Simulation summary

crystal	space group	theory	enthalpy of formation [eV/atom]
CuPtCo	P4/nmm	DFT-LDA	-0.05